Calculated properties

Within DFT-LDA, hexagonal rhenium diboride (P63/mmc, No. 194) is found to have a mean density of states in a window of roughly ±0.4 eV centred on EF of 0.368 states/eV per atom. monoclinic ordered Ti2Mo0.5W0.5Al3 (C2/m, No. 12) was studied in r²SCAN-L, where its average volume per atom equals 15.5 Å3/atom. Zr3NbPd2 (P4/mmm) was studied in GGA-PBEsol, where its C33 equals 164.3 GPa, its C44 equals 43.58 GPa, its directionally averaged bare plasma frequency equals 4.619 eV, its unscreened plasma energy in the basal plane equals 4.824 eV, its intraband plasma energy for polarisation parallel to the c axis equals 4.181 eV and its (ρλ)_avg over directions equals 8.919 10⁻¹⁶ Ω m². Within HSE, orthorhombic indium(II) sulfide (Pnnm, No. 58) (-4.5% biaxial strain in the (010) plane) (remark: doubtful: the result may owe much to the strain of another method's geometry) is found to have a computed E_gap of 1.53 eV. When unstrained InS (β, orthorhombic, Pnnm) is measured, the band gap is 2.07 eV (indirect).